Simulation summary

Hf4 Ta3 (I4/mmm); MVS; density of states within about 0.2 eV of the Fermi level: 1.448 states/eV per atom
O7 Ti2 V2 (Fd-3m); DFT-r2SCAN; mean electron mass: 0.93 m_e
BaGe5 (P6/mmm); mBEEF (remark: doubtful: it includes the strain energy of another functional's geometry); energy of formation: -0.2 eV/atom
fcc Ta; DFT (LDA); density of states within about 0.2 eV of the Fermi level: 1.207 states/eV per atom; mean Fermi velocity: 5.833 10⁵ m/s
Mg4Nb2S9 (P63/m); DFT-r2SCAN (remark: doubtful); mean electron mass: 1.00 m_e
Ca1 Ga1 Ir2 Y1 (Imm2); MACE-MPA-0 (machine-learned potential); bulk modulus: 105 GPa
Bi1 Fe1 Nb1 O6 Sr1 (R3); rSCAN; largest spin moment on one atom: 3.640 μB
Ag3 Bi2 Pr1 (P-3m1); MACE-MPA-0 (machine-learned potential); elastic constant C11: 88.03 GPa; elastic constant C12: 50.39 GPa; elastic constant C13: 38.65 GPa; elastic constant C33: 79.40 GPa; elastic constant C44: 4.37 GPa
Hf3 Pt1 S8 (P-3m1); r²SCAN+D3(BJ); hole mass (harmonic mean over directions): 1.079 m_e
C6H9N3S2 (P2_1), under biaxial strain of +1.5% in the (001) plane; HSE06+D3(BJ) (remark: doubtful: the cell isn't fully relaxed); volume: 12 Å³/atom
PbFI, sheet, +2% uniaxial strain in its plane, at right angles to a shortest lattice vector; DFT-r2SCAN; electron affinity: 4.2 eV
Mg2Hf4CN (P-3m1); DFT-PBEsol; volume: 17 Å³/atom